DFT results

crystal & space group & system & method & remark & result \\
\hline
In6GaAlAs8 & Pm, no. 6 & - & PET-OMAD-S (machine-learned potential) & - & V/N 26.9 Å³ per atom \\
NaMnH3 & Pm-3m, no. 221 & (111)-plane biaxial strain: +1.5% & GGA-PBEsol & not the ground state & total magnetic moment per atom 0.00 μB/atom \\
NaSmNi4Si2 & P-6m2, no. 187 & - & PET-OMat-S (machine-learned potential) & - & ΔHf -0.43 eV per atom \\
TaVSe5 & Pm, no. 6 & using the TaNbSe5 cell parameters & GGA-PBEsol & - & total magnetic moment per atom 0.26 μB/atom \\